First-principles data

Task: estimate the r2SCAN+rVV10 result for the reaction [C6H15O3Si]* + MoO2Cl2 → Cl* + [C6H15O3Si]MoO2Cl* at a full inhibitor layer of trimethoxy(propyl)silane (bound by Si(nPr)(OMe)3 → SiC6H15O3* + ½ H2; 1.9 per nm²) on bare Ru(0001) (1.57 nm² cell) (remark: not checked against measurements; the top may be a constrained point on the way into the layer).
Answer: transition-state energy (relative to the separated reactants) -0.48 eV

Q: What does r2SCAN+rVV10 give for the reaction O-[C4H12NSi]* + MoCl5 → O-MoCl4* + [C4H12NSi]Cl at a full inhibitor layer of bis(dimethylamino)dimethylsilane (bound by SiMe2(NMe2)2 + H* → SiC4H12N* + C2H7N; 2.1 per nm²) on non-crystalline SiO2 with 4.1 surface OH groups per square nanometer (1.45 nm² supercell) (remark: not checked against measurements; one patch of a glass that a learned potential made; the slab has a lower form)?
A: The transition-state energy (relative to the separated reactants) is 1.50 eV, the activation barrier (from the adsorbed state) is 2.50 eV, the reaction energy (from the separated reactants to the adsorbed products) is 0.02 eV and the reaction energy (from the separated reactants to the separated products) is 0.43 eV.

Q: What does rev-vdW-DF2 on r2SCAN+rVV10 geometries give for the reaction Hf-O + H2 → Hf-H + H-O of one molecule with one Hf-O bond in non-crystalline HfO2 (one typical site with d(Hf–O) = 2.17 Å, CN(attacked Hf) = 7 O, CN(leaving O) = 4 Hf, ∠Hf–O–Hf = 101°, 106° and 130° to this bond) (remark: barely checked against measurements; a learned potential made the glass; probably about 0.2 eV too low, to judge by coupled cluster on molecules; the search is unsure in glasses with a metal; the attacked bond doesn't fully break)?
A: The transition-state energy (relative to the free gas and the empty glass) is 2.26 eV and the activation barrier (from the molecule's lowest state beside the bond) is 1.82 eV.

Q: What does rev-vdW-DF2//r2SCAN+rVV10 give for the reaction Mo(cht)(CO)3 → Mo(cht)(CO)2* + CO (Mo(cht)(CO)3 = tricarbonyl(cycloheptatriene)molybdenum) at a full inhibitor layer of ethanol (bound by EtOH + OH* → C2H5O* + H2O; 5.4 per nm²) on non-crystalline Al2O3 with 7.2 surface OH groups per square nanometer (1.11 nm² supercell) (remark: not checked against measurements; from a constrained structure, not a true saddle; one patch of a glass that a learned potential made; the slab has a lower form)?
A: The transition-state energy (relative to the separated reactants) is 5.04 eV, the activation barrier (from the adsorbed state) is 5.59 eV and the shift of the transition-state energy by the inhibitor (inhibited less uninhibited surface, each at its best site) is 4.61 eV.